Task: estimate the MACE-MPA-0 (machine-learned potential) result for Ge₆TeSe₅ (Cm, no. 8) (-1.2% [001] uniaxial strain).
Answer: strain-induced change in total energy 0.445 meV/atom and uniaxial stress (tension positive) -0.496 GPa

Q: What does PBEsol give for ordered CdS₀.₅Se₀.₅ (P3m1, no. 156) (+1.5% [0001] uniaxial strain)?
A: The strain-induced change in total energy is 1.111 meV/atom and the uniaxial stress (tension positive) is 0.982 GPa.

Task: estimate the r2SCAN result for TiV3O6 (R3) (+1% biaxial strain in the (0001) plane, other dimensions held) (remark: doubtful: it includes the strain energy of another functional's geometry).
Answer: strain-induced change in total energy -9.116 meV/atom

Task: estimate the revPBE result for Ga2AlN3 (P3m1) (+2.4% uniaxial strain along [0001], other dimensions held).
Answer: strain-induced change in total energy 7.662 meV/atom and uniaxial stress (tension positive) 8.609 GPa

Q: What does PBE+D3(BJ) give for ordered AlAs₀.₅Sb₀.₅ (R3m, no. 160) ((0001) biaxial strain, ε = +1.5%)?
A: The strain-induced change in total energy is 4.433 meV/atom and the direction-averaged in-plane stress σip (positive for tension) is 1.895 GPa.

Task: estimate the PBE result for SnHfSiO6 (P2) (+1% biaxial strain in the (001) plane).
Answer: strain-induced change in total energy 0.966 meV/atom and direction-averaged in-plane stress σip (positive for tension) 0.880 GPa

Task: estimate the MACE-MPA-0 (machine-learned potential) result for SnWO₅ (Pmc2₁, no. 26) (uniaxially strained by +2% along [001], zero transverse strain).
Answer: strain-induced change in total energy 0.790 meV/atom and uniaxial stress (tension positive) 0.754 GPa

Task: estimate the PBEsol result for InGaSe2 (P4/mmm) (+1.5% biaxial strain in the (001) plane) (remark: doubtful).
Answer: strain-induced change in total energy 2.587 meV/atom

Q: What does AM05 give for ordered ZnS₀.₅Se₀.₅ (P3m1, no. 156) (uniaxially strained by +4.5% along [112̄0], zero transverse strain)?
A: The strain-induced change in total energy is 13.20 meV/atom and the uniaxial stress (tension positive) is 4.527 GPa.

Task: estimate the PBE+D3 result for Ca₃PCl₃ perovskite (strained +2.4% in shear between [110] and [001]).
Answer: strain-induced change in total energy 0.961 meV/atom and shearing stress 0.496 GPa

Task: estimate the LDA result for ordered Ga₀.₅Al₀.₅P₀.₇₅As₀.₂₅ (Amm2, no. 38) (+2.4% [010] uniaxial strain).
Answer: strain-induced change in total energy 4.677 meV/atom and uniaxial stress (tension positive) 3.020 GPa

Q: What does PBE+D3(BJ) give for In5GaTe2Se4 (P3m1) (+3.6% biaxial strain in the (0001) plane)?
A: The strain-induced change in total energy is 15.38 meV/atom and the direction-averaged in-plane stress σip (positive for tension) is 2.157 GPa.